Within HISS, GeHfTa (100) (I4/mmm) (7.7 Å slab) (remark: doubtful: it includes the strain energy of another functional's geometry) is found to have a surface energy of 2.7 J/m2. Within SevenNet-l3i5 (machine-learned potential), the (100) surface of In2BSb3 (I-4m2) (6.4 Å film) is found to have a surface energy of 0.3 J/m2. AlTa3 (010) (Cmcm) (14.2 Å slab) was studied in r²SCAN+rVV10+SOC (remark: doubtful: it includes the strain energy of another functional's geometry), where its surface energy equals 3.0 J/m2. The (110) surface of La2RhSn4 (Amm2) (6.5 Å film) was studied in optB88-vdW (remark: doubtful: it includes the strain energy of another functional's geometry), where its surface energy equals 0.8 J/m2.